When trigonal Ni2Sn3 (space group P-3m1) is calculated with PBEsol, the atomic volume is 19 Å^3/atom.
When trigonal Zr2SSeTe2 (space group P3m1) (+0.5% strain applied along the [11-20] axis) is calculated with r²SCAN+D3(BJ) (remark: without LO-TO splitting), the maximum zone-center phonon frequency (no LO-TO splitting) is 289 1/cm.
We ran r2SCAN on cubic VW (space group Pm-3m) (m/n superlattice, m = 1, n = 1) and found that its D(E) averaged from about 0.4 eV below to about 0.4 eV above E_F is 0.871 states/eV per atom, its orientationally averaged unscreened plasma frequency is 7.821 eV and its direction-averaged resistivity scaling figure of merit (ρ_0λ) is 5.601 10⁻¹⁶ Ω m².
When trigonal La2AgIn3 (space group P3m1) (under 3 GPa) is calculated with PET-MAD-S 1.6 (machine-learned potential) (remark: without LO-TO splitting), the maximum zone-center phonon frequency (no LO-TO splitting) is 170 1/cm.
We ran r2SCAN on tetragonal Au2PdCuIn2 (space group P-4m2) and found that its ρ is 10.96 g/cm³, its average nearest-neighbour interatomic distance is 2.735 Å, its cell parameter a is 3.899 Å, its c is 7.909 Å and its avg. NN distance at the Pd site (8 neighbors) is 2.793 Å.
We ran LDA on TiMo2Ir (space group F-43m) (on the lattice of TiMo2Al) and found that its D(E) averaged from about 0.2 eV below to about 0.2 eV above E_F is 0.839 states/eV per atom and its mean carrier speed at the Fermi energy is 3.267 10⁵ m/s.
We ran PBEsol on tetragonal TaPd6In (space group P4/mmm) and found that its elastic modulus C33 is 280.6 GPa, its elastic modulus C44 is 103.7 GPa, its ν_VRH is 0.304, its aggregate compressional wave velocity V_P is 5.004 km s⁻¹, its polycrystalline transverse sound velocity is 2.655 km s⁻¹ and its elastic-constant Debye temperature T_D is 356.0 K.
When thortveitite-type Sc2Ge2O7 is calculated with PET-MAD-S 1.6 (machine-learned potential), the atomic volume is 12 Å^3/atom.
When rhombohedral Zr3S2Se4 (space group R3) (-1% strain applied along the [0001] axis) is calculated with PET-OMat-S+D3(BJ) (machine-learned potential), the atomic volume is 23 Å^3/atom.
When monoclinic PbPtS3Se (space group C2/m) is calculated with r2SCAN, the calculated band-gap energy is 0.2 eV.
We ran vdW-DF2 on tetragonal Na2PbOTe (space group P4/mmm) (remark: without LO-TO splitting) and found that its maximum zone-center phonon frequency (no LO-TO splitting) is 257 1/cm.
We ran r²SCAN+D3(BJ)-ATM on monoclinic Li2HgSiS3Te (space group Cm) and found that its atomic volume is 22 Å^3/atom.
We ran PBEsol on monoclinic Y2AuZn (space group Pm) and found that its ΔE_f is -0.6 eV atom⁻¹.
When cubic Mg3CuO4 (space group Pm-3m) is calculated with HSE06, the D(E) averaged from about 0.4 eV below to about 0.4 eV above E_F is 0.135 states/eV per atom and the maximum zone-centre vibrational frequency of the computational cell is 569.0 1/cm.
We ran TM on α-Sn (space group Fd-3m) (+2.4% biaxial strain in the (001) plane, other dimensions held) and found that its D(E) averaged from about 0.2 eV below to about 0.2 eV above E_F is 0.059 states/eV per atom, its strain energy per atom is 8.249 meV atom⁻¹ and its avg. in-plane stress (+ = tension) is 1.564 GPa.
When monoclinic CuBi2F8 (space group C2/m) is calculated with r2SCAN, the softest optical mode frequency at q = 0 (negative if unstable) is 67.19 1/cm.
We ran HSE06 on hexagonal Hf3VN4 (space group P-6m2) (with the lattice vectors of Hf3NbN4) and found that its calculated band-gap energy is 0.0 eV.
When tetragonal Zr4CdGa (space group I422) (-1% strain applied along the [110] axis) is calculated with LDA, the D(E) averaged from about 0.2 eV below to about 0.2 eV above E_F is 1.202 states/eV per atom.
We ran HSE06+D3(BJ) on rhombohedral In4Se3S (space group R3m) (+2% isotropic strain within the (0001) plane) and found that its atomic volume is 28 Å^3/atom.
When hexagonal HfTa2Zr3N6 (space group P-6m2) is calculated with optB86b-vdW, the atomic volume is 11 Å^3/atom.
When Ba2LaRuO6 (space group R-3) (+2% uniaxial strain along [0001], other dimensions held) is calculated with B1WC (remark: not the ground state), the net spin moment is 0.3 Bohr magnetons per atom.
We ran rVV10 on CdGa2SiO6 (space group P-3m1) and found that its atomic volume is 12 Å^3/atom.
We ran rev-vdW-DF2 on trigonal Hf2Sn2PtS10 (space group P-3m1) and found that its calculated minimum direct band gap is 1.360 eV.
We ran PBEsol on monoclinic VTiSiGe3 (space group C2) and found that its aggregate compressional wave velocity V_P is 6.552 km s⁻¹, its polycrystalline transverse sound velocity is 3.993 km s⁻¹ and its elastic-constant Debye temperature T_D is 539.8 K.